First-principles data

| crystal | symmetry | case | method | remark | ΔP_min, lowest principal value of the transition-state elastic dipole tensor less the orientational average of the ground-state one (P > 0 for expansion) [eV] | intermediate principal value of the saddle-point elastic dipole tensor relative to the orientation-averaged ground state (positive = expansive) [eV] | maximum eigenvalue of the elastic dipole difference P_saddle − ⟨Pgs⟩, with ⟨ ⟩ the average over orientations (positive = expansive) [eV] |
|---|---|---|---|---|---|---|---|
| fluorite-type CoSi2 | Fm-3m | Zr migration by the vacancy mechanism, path: the lowest for long-range travel, on Co's site, paired with a vacancy of Co | DFT (r2SCAN) | a rival form or path lies close; not checked against measurements | -4.6 | 4.0 | 8.0 |
| Mo | - | migration of the fluorine interstitial, path: the lowest for long-range travel | RPBE | the same calculation in PBEsol missed its lab check | -5.6 | 1.0 | 5.4 |
| sphalerite (ZnS) | - | vacancy-assisted diffusion of substitutional oxygen on sulfur sites, path: the lowest for long-range travel, charge 0 | DFT (PBEsol) | a rival form or path lies close; not checked against measurements | 13.5 | 19.6 | 25.3 |
| Al | Fm-3m | Ru migration by the vacancy mechanism, path: the lowest for long-range travel, on Al's site, paired with a vacancy of Al | DFT (PBEsol) | a rival form or path lies close; this method missed its lab check | 4.1 | 6.3 | 6.5 |
| zinc-blende AlAs | F-43m | O migration by the interstitial mechanism, path: the lowest for long-range travel, charge -2 | DFT (PBEsol) | a rival form or path lies close; not checked against measurements | -8.7 | -6.4 | 8.7 |
| β-Ga₂O₃ | C2/m, No. 12 | migration of the arsenic interstitial, path: the lowest for long-range travel along one line, charge +3 | DFT (PBEsol) | a rival form or path lies close; not checked against measurements | -16.1 | -12.1 | 8.6 |
| InGaZnO₄ | P2/m, No. 10 | migration of the nitrogen interstitial, with its cations ordered, path: the lowest for long-range travel along one line, charge +3 | DFT (r2SCAN) | a rival form or path lies close; not checked against measurements | -7.7 | -6.4 | 2.2 |
| β-Si₃N₄ | - | migration of the silver interstitial, path: the lowest for long-range travel along one line, charge +1 | DFT (PBEsol) | not checked against measurements | -0.4 | 0.3 | 0.3 |
| CuAu-I ordered InGaAs₂ | P-4m2, No. 115 | migration of the zinc interstitial, an ordered alloy, path: the lowest for long-range travel within one plane, charge +2 | DFT (r2SCAN) | a rival form or path lies close; not checked against measurements | -2.0 | -1.5 | -1.3 |
| alpha-Ti | - | vacancy-assisted diffusion of substitutional tin on titanium sites, path: the lowest for long-range travel within one plane | RPBE | a rival form or path lies close; the same calculation in PBEsol missed its lab check | -5.7 | -1.1 | 4.1 |
| InP | - | vacancy-assisted diffusion of substitutional silicon on indium sites, path: the lowest for long-range travel, charge -2 | DFT (r2SCAN) | this method missed its lab check | -4.4 | -3.8 | 4.7 |
| 4H-SiC | P63mc | Ru migration by the interstitial mechanism, path: the lowest for long-range travel within one plane, charge 0 | DFT (r2SCAN) | a rival form or path lies close; not checked against measurements | -9.8 | 1.5 | 26.1 |
| GaAs | - | vacancy-assisted diffusion of substitutional phosphorus on arsenic sites, path: the lowest for long-range travel, charge +1 | DFT (PBEsol) | a rival form or path lies close; the same calculation in r2SCAN missed its lab check | -5.2 | -1.4 | 13.7 |
| cubic diamond (C) | - | migration of the copper interstitial, path: the lowest for long-range travel, charge 0 | DFT (r2SCAN) | a rival form or path lies close; this method missed its lab check | -21.6 | -12.4 | 25.4 |
| sinoite (Si₂N₂O) | - | migration of the hydrogen interstitial, path: the lowest for long-range travel along one line, charge +1 | hybrid DFT (HSE06) | a rival form or path lies close; not checked against measurements | -1.9 | 3.6 | 7.0 |
| c-In₂O₃ | - | migration of the copper interstitial, path: the lowest for long-range travel, charge +2 | DFT (r2SCAN) | a rival form or path lies close; the supercell may bias an open shell's anisotropy; not checked against measurements | 3.4 | 4.6 | 7.5 |